DFT results

- WMoSSe$_{3}$ (P$\bar{6}$m2, no. 187), neutral Se-on-W antisite defect ($\mathrm{Se_{W}}$) (next to 6 S), 36 atoms per supercell, pure elements as reference: rVV10 defect formation energy 4.85 eV
- LaBrI2 (Cmcm), sheet, 2 layers: MACE-MPA-0+D3(BJ) (machine-learned potential) cleavage energy 0.20 J/m²